| Compound | Symmetry | Functional | Surface energy [J/m2] |
|---|---|---|---|
| Ti4SiN2(023) | Cmcm | r2SCAN | 2.18 |